Calculated properties

According to r2SCAN, YFeC2 (Amm2) has a net magnetic moment μ of 0.00 Bohr magnetons per atom.